{"formula": "diamond-cubic Ge", "sg": "Fd-3m", "case": "interstitial W", "xc": "hybrid DFT (HSE06)", "distance from the W atom to its nearest neighbour, Ge (charge +1) [Å]": 2.47, "distance from the W atom to its nearest neighbour, Ge (charge 0) [Å]": 2.45}